{"formula": "the reaction Ni(tmeda)Cl2* + AlI3* → Ni(tmeda)Cl* + AlClI3* on Al-terminated NiAl(100)", "case": "tmeda: tetramethylethylenediamine", "xc": "optB88-vdW//rev-vdW-DF2", "remark": "this method puts whole depositions too far uphill; an adsorbate has partly split", "reaction energy (each species adsorbed separately) [eV]": -0.37}
{"formula": "the reaction CH3CH2OH* → CH3CH2O* + H* on Ru(0001) precovered with 2.5 acac per nm²", "case": "1.59 nm² cell, acac: acetylacetonate", "xc": "RPBE//rev-vdW-DF2", "remark": "not checked against measurements; an adsorbed state may be short-lived", "reaction energy (each species adsorbed separately) [eV]": -0.51}
{"formula": "reaction CuH* → Cu* + H* on Al/Cu-terminated η2-CuAl(001) (axes b < c < a)", "xc": "r²SCAN+rVV10//rev-vdW-DF2", "remark": "this method puts whole depositions too far uphill", "reaction energy (each species adsorbed separately) [eV]": 0.74}
{"formula": "dissociation step *CCHCHCHCC → *CCHCHCHC + *C on the (110) facet of RuAl terminated by both Al and Ru", "xc": "rev-vdW-DF2", "remark": "not checked against measurements", "reaction energy (each species adsorbed separately) [eV]": -0.59}
{"formula": "(001) SnF₄", "case": "ligand transfer F* + Ga(CH3)3 → CH3* + GaF(CH3)2, which hands CH3 to a top Sn atom (originally bonded to 6 F), A = 1.65 nm² per surface cell", "xc": "r²SCAN+rVV10", "remark": "not checked against measurements", "reaction energy (from the separated reactants to the separated products) [eV]": -1.24, "reaction energy (from the separated reactants to the adsorbed products, before desorption) [eV]": -2.33, "desorption energy of the gaseous product [eV]": 1.09}
{"formula": "Ge(111) covered by 1 ML H (one per top Ge atom)", "case": "etch step (*Ge)GeCl3 + H(g) → *Ge• + GeHCl3(g) (H• breaking the last Ge-Ge back bond), A = 1.25 nm² per surface cell", "xc": "r²SCAN+rVV10", "remark": "not checked against measurements; its electronic state is in doubt", "reaction energy (from the separated reactants to the separated products) [eV]": -0.60, "reaction energy (from the separated reactants to the adsorbed products, before desorption) [eV]": -0.87, "desorption energy of the gaseous product [eV]": 0.27}
{"formula": "bare Si(111), with adatoms and rest atoms (2×2)", "case": "etch step F2(g) → 2 F (each on 1 Si) (F2 breaking its F-F bond), 1.54 nm² cell", "xc": "HSE06-D3(BJ)//r²SCAN+rVV10", "remark": "not checked against measurements", "reaction energy (from the separated reactants to the product) [eV]": -9.53}
{"formula": "the reaction CH3CH* → CH3C* + H* on Al-terminated Ni2Al3(10-11)", "xc": "rev-vdW-DF2", "remark": "not checked against measurements", "reaction energy (each species adsorbed separately) [eV]": -0.39}